Simulation summary

When Re3CdGe2 in P6/mmm is calculated with MACE-MPA-0 (machine-learned potential), the incompressibility is 151 GPa. When orthorhombic Pd6SeS in Amm2 is calculated with r²SCAN, the V/N is 16 A^3/atom.